DFT results

* trigonal yttrium hafnium nitride (YHf2N3) [P-3m1, No. 164]: r2SCAN mass density 10.87 g/cm³, energy relative to competing phases 16 meV per atom, E_coh 7.14 eV atom⁻¹, total density of states (TDOS) at E_F 0.25 per eV per atom
* orthorhombic vanadium boride (V2B3) [Cmcm, No. 63], no spin: r2SCAN mass density 5.42 g/cm³, E_coh 6.43 eV atom⁻¹, total density of states (TDOS) at E_F 0.386 per eV per atom
* monoclinic sodium cadmium oxide (Na2CdO2) [C2/c, No. 15]: r2SCAN mass density 4.24 g/cm³, energy relative to competing phases -2 meV per atom, E_coh 3.13 eV atom⁻¹
* tetragonal Mg5RhPd5Pb intermetallic [I-4m2, No. 119]: r2SCAN mass density 8.26 g/cm³, energy relative to competing phases 23 meV per atom, E_coh 3.71 eV atom⁻¹, total density of states (TDOS) at E_F 0.35 per eV per atom
* rhombohedral Al8C3N4 [R-3m, No. 166]: r2SCAN mass density 3.11 g/cm³, energy relative to competing phases 116 meV per atom, E_coh 5.58 eV atom⁻¹, total density of states (TDOS) at E_F 0.09 per eV per atom [lab value: density 3.05 g/cm³]
* Sr7Sn10As12 [P2/m]: r²SCAN+rVV10 mass density 5.52 g/cm³, energy relative to competing phases 6 meV per atom, E_coh 3.68 eV atom⁻¹, total density of states (TDOS) at E_F 0.05 per eV per atom
* Mn2Fe6GeAs7 [Pm]: r2SCAN mass density 7.39 g/cm³, energy relative to competing phases 70 meV per atom, total density of states (TDOS) at E_F 0.42 per eV per atom
* tetragonal Sc4AsSe3 [I4/mmm, No. 139]: r2SCAN mass density 5.00 g/cm³, energy relative to competing phases 11 meV per atom, E_coh 5.11 eV atom⁻¹, total density of states (TDOS) at E_F 0.45 per eV per atom